First-principles data

PBEsol (partly with r2SCAN force constants) + T-matrix and Boltzmann transport predicts that an Y-for-Zn substitution in ZnInGaO4 (R3m, #160) (ordered cell, defect charge +1, defect density 1e20 cm⁻³, scattering by free carriers not included) (remark: the same calculation in r2SCAN missed its lab check on dopants that give free carriers; the defect's scattering is probably a little low; the real, disordered material conducts heat much less well) has a mean phonon-defect scattering rate (0.5 THz) of 0.039 ns⁻¹, a mean phonon-defect scattering rate (1 THz) of 0.59 ns⁻¹, a mean phonon-defect scattering rate (1.5 THz) of 5.5 ns⁻¹, a mean phonon-defect scattering rate (2 THz) of 20 ns⁻¹, a mean phonon-defect scattering rate (3 THz) of 62 ns⁻¹ and a mean phonon-defect scattering rate (4 THz) of 21 ns⁻¹.
r2SCAN + T-matrix and Boltzmann transport predicts that an Au-for-Ga substitution in β-Ga2O3 (octahedral Ga site, +2 charge state, free-carrier scattering neglected, defect concentration 1×10²⁰ cm⁻³) (remark: this method missed its lab check on dopants that give free carriers; the defect's scattering is probably a little low; the longest shear waves are probably too slow) has a mean phonon-defect scattering rate (1 THz) of 0.57 ns⁻¹.
PBEsol (partly with r2SCAN force constants) + T-matrix and Boltzmann transport predicts that a Ge-for-Zn substitution in wurtzite ZnO (defects of charge +2 at 1 × 10²⁰ cm⁻³, no scattering by free electrons or holes) (remark: the same calculation in r2SCAN missed its lab check on dopants that give free carriers; the defect's scattering is probably a little low; the longest shear waves are probably too slow) has a mean phonon-defect scattering rate (0.5 THz) of 0.016 ns⁻¹ and a mean phonon-defect scattering rate (1 THz) of 0.27 ns⁻¹.
PBEsol (partly with r2SCAN force constants) + T-matrix and Boltzmann transport predicts that V_Al in 2H-AlN (defects of charge -3 at 1 × 10²⁰ cm⁻³, no scattering by free electrons or holes) (remark: the same calculation in r2SCAN missed its lab check on dopants that give free carriers; the defect's scattering is probably a little low; a lower structure may have been missed; this charge state may not be the stable one; rough, as a distortion around the defect is nearly unstable) has a mean phonon-defect scattering rate (2 THz) of 3.1 ns⁻¹, a mean phonon-defect scattering rate (3 THz) of 30 ns⁻¹, a mean phonon-defect scattering rate (4 THz) of 27 ns⁻¹, a mean phonon-defect scattering rate (6 THz) of 190 ns⁻¹, a mean phonon-defect scattering rate (8 THz) of 180 ns⁻¹ and a mean phonon-defect scattering rate (12 THz) of 140 ns⁻¹.
PBEsol (partly with r2SCAN force constants) + T-matrix and Boltzmann transport gives a Na-for-Mg substitution in rock-salt MgO (defects of charge -1 at 1 × 10²⁰ cm⁻³, no scattering by free electrons or holes) (remark: the same calculation in r2SCAN missed its lab check on dopants that give free carriers; the defect's scattering is probably a little low) a mean phonon-defect scattering rate (2 THz) of 0.045 ns⁻¹, a mean phonon-defect scattering rate (3 THz) of 0.25 ns⁻¹, a mean phonon-defect scattering rate (4 THz) of 0.81 ns⁻¹, a mean phonon-defect scattering rate (6 THz) of 4.9 ns⁻¹, a mean phonon-defect scattering rate (8 THz) of 41 ns⁻¹ and a mean phonon-defect scattering rate (12 THz) of 82 ns⁻¹.
r2SCAN + T-matrix and Boltzmann transport gives an As-for-Sn substitution in cassiterite (SnO2) (defects of charge +1 at 1 × 10²⁰ cm⁻³, no scattering by free electrons or holes) (remark: this method missed its lab check on dopants that give free carriers; the defect's scattering is probably a little low) a mean phonon-defect scattering rate (1.5 THz) of 0.36 ns⁻¹, a mean phonon-defect scattering rate (2 THz) of 1.3 ns⁻¹, a mean phonon-defect scattering rate (3 THz) of 14 ns⁻¹, a mean phonon-defect scattering rate (4 THz) of 39 ns⁻¹, a mean phonon-defect scattering rate (6 THz) of 66 ns⁻¹ and a mean phonon-defect scattering rate (8 THz) of 98 ns⁻¹.
PBEsol (partly with r2SCAN force constants) + T-matrix and Boltzmann transport predicts that an In-for-C substitution in 4H-SiC (P63mc, #186) (4H, C(h) site, charge state +2, 3 unpaired electrons, free-carrier scattering neglected, defect concentration 1×10²⁰ cm⁻³) (remark: the same calculation in r2SCAN missed its lab check on dopants that give free carriers; the defect's scattering is probably a little low; leaves out scattering by the defect's spin or reorientation; from a small supercell, whose images affect the defect strongly) has a mean phonon-defect scattering rate (2 THz) of 7.0 ns⁻¹, a mean phonon-defect scattering rate (3 THz) of 450 ns⁻¹, a mean phonon-defect scattering rate (4 THz) of 29 ns⁻¹, a mean phonon-defect scattering rate (6 THz) of 50 ns⁻¹, a mean phonon-defect scattering rate (8 THz) of 150 ns⁻¹ and a mean phonon-defect scattering rate (12 THz) of 160 ns⁻¹.
PBEsol (partly with r2SCAN force constants) + T-matrix and Boltzmann transport gives V_N in α-GaN (defects of charge +1 at 1 × 10²⁰ cm⁻³, no scattering by free electrons or holes) (remark: the same calculation in r2SCAN missed its lab check on dopants that give free carriers; the defect's scattering is probably a little low; a lower structure may have been missed; this charge state may not be the stable one) a mean phonon-defect scattering rate (1 THz) of 0.18 ns⁻¹, a mean phonon-defect scattering rate (1.5 THz) of 1.3 ns⁻¹, a mean phonon-defect scattering rate (2 THz) of 11 ns⁻¹, a mean phonon-defect scattering rate (3 THz) of 130 ns⁻¹, a mean phonon-defect scattering rate (4 THz) of 43 ns⁻¹ and a mean phonon-defect scattering rate (6 THz) of 64 ns⁻¹.
PBEsol (partly with r2SCAN force constants) + T-matrix and Boltzmann transport gives a C-for-B substitution in c-BAs (charge-neutral paramagnetic centers with 1 unpaired electron, N_def = 1×10^20 cm^-3) (remark: the same calculation in r2SCAN missed its lab check; leaves out scattering by the defect's spin or reorientation; rough, as its electronic state depends on the k-points; sensitive to a small gap between the defect's levels) a mean phonon-defect scattering rate (1.5 THz) of 0.16 ns⁻¹, a mean phonon-defect scattering rate (2 THz) of 0.57 ns⁻¹, a mean phonon-defect scattering rate (3 THz) of 3.9 ns⁻¹, a mean phonon-defect scattering rate (4 THz) of 19 ns⁻¹, a mean phonon-defect scattering rate (6 THz) of 26 ns⁻¹ and a mean phonon-defect scattering rate (8 THz) of 29 ns⁻¹.
HSE06 (partly with r2SCAN force constants) + T-matrix and Boltzmann transport predicts that Gd on Ga's site in zinc-blende GaAs (F-43m) (neutral, 1e20 defects/cm³) (remark: the same calculation in r2SCAN missed its lab check; from a small supercell, whose images affect the defect strongly) has a mean phonon-defect scattering rate (0.5 THz) of 0.20 ns⁻¹, a mean phonon-defect scattering rate (1 THz) of 11 ns⁻¹, a mean phonon-defect scattering rate (1.5 THz) of 98 ns⁻¹, a mean phonon-defect scattering rate (2 THz) of 99 ns⁻¹, a mean phonon-defect scattering rate (3 THz) of 56 ns⁻¹ and a mean phonon-defect scattering rate (4 THz) of 6.6 ns⁻¹.
HSE06 (partly with r2SCAN force constants) + T-matrix and Boltzmann transport gives N in an interstitial position in zinc-blende BP (defects of charge +1 at 1 × 10²⁰ cm⁻³, no scattering by free electrons or holes) (remark: the same calculation in r2SCAN missed its lab check on dopants that give free carriers; from a small supercell, whose images affect the defect strongly) a mean phonon-defect scattering rate (1.5 THz) of 0.14 ns⁻¹, a mean phonon-defect scattering rate (2 THz) of 0.47 ns⁻¹, a mean phonon-defect scattering rate (3 THz) of 3.2 ns⁻¹, a mean phonon-defect scattering rate (4 THz) of 17 ns⁻¹, a mean phonon-defect scattering rate (6 THz) of 180 ns⁻¹ and a mean phonon-defect scattering rate (8 THz) of 110 ns⁻¹.
HSE06 (partly with r2SCAN force constants) + T-matrix and Boltzmann transport predicts that a B-for-P substitution in cubic AlP (defects of charge -2 at 1 × 10²⁰ cm⁻³, no scattering by free electrons or holes) (remark: the same calculation in r2SCAN missed its lab check on dopants that give free carriers; the defect's scattering is probably a little low) has a mean phonon-defect scattering rate (1 THz) of 0.027 ns⁻¹, a mean phonon-defect scattering rate (1.5 THz) of 0.16 ns⁻¹, a mean phonon-defect scattering rate (2 THz) of 0.50 ns⁻¹, a mean phonon-defect scattering rate (3 THz) of 2.5 ns⁻¹, a mean phonon-defect scattering rate (4 THz) of 16 ns⁻¹ and a mean phonon-defect scattering rate (6 THz) of 56 ns⁻¹.
PBEsol (partly with r2SCAN force constants) + T-matrix and Boltzmann transport predicts that Mg on Zn's site in zinc-blende ZnSe (F-43m) (neutral, 1e20 defects/cm³) (remark: the same calculation in r2SCAN missed its lab check) has a mean phonon-defect scattering rate (0.5 THz) of 0.020 ns⁻¹, a mean phonon-defect scattering rate (1 THz) of 0.39 ns⁻¹, a mean phonon-defect scattering rate (1.5 THz) of 4.8 ns⁻¹, a mean phonon-defect scattering rate (2 THz) of 12 ns⁻¹ and a mean phonon-defect scattering rate (3 THz) of 9.0 ns⁻¹.
r2SCAN + T-matrix and Boltzmann transport gives substitutional Pt in cubic diamond (C) (1 × 10^20 defects per cm^3, each with charge -1 and 3 unpaired electrons, no phonon scattering by free carriers) (remark: this method missed its lab check on dopants that give free carriers; leaves out scattering by the defect's spin or reorientation) a mean phonon-defect scattering rate (4 THz) of 160 ns⁻¹, a mean phonon-defect scattering rate (6 THz) of 140 ns⁻¹, a mean phonon-defect scattering rate (8 THz) of 48 ns⁻¹, a mean phonon-defect scattering rate (12 THz) of 48 ns⁻¹, a mean phonon-defect scattering rate (16 THz) of 110 ns⁻¹ and a mean phonon-defect scattering rate (24 THz) of 120 ns⁻¹.
PBEsol (partly with r2SCAN force constants) + T-matrix and Boltzmann transport predicts that a Zn-for-Al substitution in cubic AlAs (defects of charge -1 at 1 × 10²⁰ cm⁻³, no scattering by free electrons or holes) (remark: the same calculation in r2SCAN missed its lab check on dopants that give free carriers; the defect's scattering is probably a little low) has a mean phonon-defect scattering rate (0.5 THz) of 0.0076 ns⁻¹, a mean phonon-defect scattering rate (1 THz) of 0.19 ns⁻¹, a mean phonon-defect scattering rate (1.5 THz) of 2.7 ns⁻¹, a mean phonon-defect scattering rate (2 THz) of 54 ns⁻¹, a mean phonon-defect scattering rate (3 THz) of 33 ns⁻¹ and a mean phonon-defect scattering rate (4 THz) of 31 ns⁻¹.
HSE06 (partly with r2SCAN force constants) + T-matrix and Boltzmann transport gives Ag in an interstitial position in Si-I (defects of charge +1 at 1 × 10²⁰ cm⁻³, no scattering by free electrons or holes) (remark: the same calculation in r2SCAN missed its lab check on dopants that give free carriers) a mean phonon-defect scattering rate (1 THz) of 0.72 ns⁻¹, a mean phonon-defect scattering rate (1.5 THz) of 10 ns⁻¹, a mean phonon-defect scattering rate (2 THz) of 520 ns⁻¹, a mean phonon-defect scattering rate (3 THz) of 48 ns⁻¹, a mean phonon-defect scattering rate (4 THz) of 81 ns⁻¹ and a mean phonon-defect scattering rate (6 THz) of 130 ns⁻¹.
HSE06 (partly with r2SCAN force constants) + T-matrix and Boltzmann transport gives a Si-for-Al substitution in sapphire (Al2O3) (defects of charge +1 at 1 × 10²⁰ cm⁻³, no scattering by free electrons or holes) (remark: the same calculation in r2SCAN missed its lab check on dopants that give free carriers; the defect's scattering is probably a little low) a mean phonon-defect scattering rate (2 THz) of 0.020 ns⁻¹, a mean phonon-defect scattering rate (3 THz) of 0.14 ns⁻¹, a mean phonon-defect scattering rate (4 THz) of 0.65 ns⁻¹, a mean phonon-defect scattering rate (6 THz) of 9.6 ns⁻¹, a mean phonon-defect scattering rate (8 THz) of 35 ns⁻¹ and a mean phonon-defect scattering rate (12 THz) of 57 ns⁻¹.
r2SCAN + T-matrix and Boltzmann transport gives an As-for-Sb substitution in B3 AlSb (charge state 0, 1×10²⁰ defects per cm³) (remark: this method missed its lab check) a mean phonon-defect scattering rate (0.5 THz) of 0.013 ns⁻¹, a mean phonon-defect scattering rate (1 THz) of 0.26 ns⁻¹, a mean phonon-defect scattering rate (1.5 THz) of 2.6 ns⁻¹, a mean phonon-defect scattering rate (2 THz) of 15 ns⁻¹ and a mean phonon-defect scattering rate (3 THz) of 61 ns⁻¹.
HSE06 (partly with r2SCAN force constants) + T-matrix and Boltzmann transport predicts that Cd on In's site in zinc-blende InP (F-43m) (charge -1, no free-carrier scattering, 1e20 defects/cm³) (remark: the same calculation in r2SCAN missed its lab check on dopants that give free carriers; the defect's scattering is probably a little low) has a mean phonon-defect scattering rate (0.5 THz) of 0.0066 ns⁻¹, a mean phonon-defect scattering rate (1 THz) of 0.16 ns⁻¹, a mean phonon-defect scattering rate (1.5 THz) of 2.9 ns⁻¹, a mean phonon-defect scattering rate (2 THz) of 25 ns⁻¹ and a mean phonon-defect scattering rate (3 THz) of 24 ns⁻¹.
PBEsol (partly with r2SCAN force constants) + T-matrix and Boltzmann transport gives F in an interstitial position in bromellite (BeO) (defects of charge -1 at 1 × 10²⁰ cm⁻³, no scattering by free electrons or holes) (remark: the same calculation in r2SCAN missed its lab check on dopants that give free carriers; the defect's scattering is probably a little low) a mean phonon-defect scattering rate (3 THz) of 2.4 ns⁻¹, a mean phonon-defect scattering rate (4 THz) of 9.1 ns⁻¹, a mean phonon-defect scattering rate (6 THz) of 110 ns⁻¹, a mean phonon-defect scattering rate (8 THz) of 220 ns⁻¹, a mean phonon-defect scattering rate (12 THz) of 180 ns⁻¹ and a mean phonon-defect scattering rate (16 THz) of 190 ns⁻¹.
r2SCAN + T-matrix and Boltzmann transport gives Au in an interstitial position in diamond-cubic Ge (defects of charge +1 at 1 × 10²⁰ cm⁻³, no scattering by free electrons or holes) (remark: this method missed its lab check on dopants that give free carriers; rough, as an atom is too loosely held to be harmonic) a mean phonon-defect scattering rate (0.5 THz) of 0.17 ns⁻¹, a mean phonon-defect scattering rate (1 THz) of 78 ns⁻¹, a mean phonon-defect scattering rate (1.5 THz) of 130 ns⁻¹, a mean phonon-defect scattering rate (2 THz) of 93 ns⁻¹, a mean phonon-defect scattering rate (3 THz) of 71 ns⁻¹ and a mean phonon-defect scattering rate (4 THz) of 83 ns⁻¹.
r2SCAN + T-matrix and Boltzmann transport gives a vacancy on In's site in zinc-blende InAs (F-43m) (charge -3, no free-carrier scattering, 1e20 defects/cm³) (remark: this method missed its lab check on dopants that give free carriers; the defect's scattering is probably a little low; the host's gap nearly or wholly closes in this functional; a lower structure may have been missed; this charge state may not be the stable one) a mean phonon-defect scattering rate (0.5 THz) of 0.67 ns⁻¹, a mean phonon-defect scattering rate (1 THz) of 23 ns⁻¹, a mean phonon-defect scattering rate (1.5 THz) of 73 ns⁻¹ and a mean phonon-defect scattering rate (2 THz) of 110 ns⁻¹.
HSE06 (partly with r2SCAN force constants) + T-matrix and Boltzmann transport predicts that P on Sb's site in zinc-blende GaSb (F-43m) (neutral, 1e20 defects/cm³) (remark: the same calculation in r2SCAN missed its lab check) has a mean phonon-defect scattering rate (0.5 THz) of 0.031 ns⁻¹, a mean phonon-defect scattering rate (1 THz) of 0.58 ns⁻¹, a mean phonon-defect scattering rate (1.5 THz) of 7.5 ns⁻¹, a mean phonon-defect scattering rate (2 THz) of 40 ns⁻¹ and a mean phonon-defect scattering rate (3 THz) of 55 ns⁻¹.
PBEsol (partly with r2SCAN force constants) + T-matrix and Boltzmann transport gives a Sn-for-B substitution in BN (F-43m, #216) (defects of charge +1 at 1 × 10²⁰ cm⁻³, no scattering by free electrons or holes) (remark: the same calculation in r2SCAN missed its lab check on dopants that give free carriers; the defect's scattering is probably a little low; from a small supercell, whose images affect the defect strongly) a mean phonon-defect scattering rate (3 THz) of 4.1 ns⁻¹, a mean phonon-defect scattering rate (4 THz) of 34 ns⁻¹, a mean phonon-defect scattering rate (6 THz) of 550 ns⁻¹, a mean phonon-defect scattering rate (8 THz) of 88 ns⁻¹, a mean phonon-defect scattering rate (12 THz) of 72 ns⁻¹ and a mean phonon-defect scattering rate (16 THz) of 100 ns⁻¹.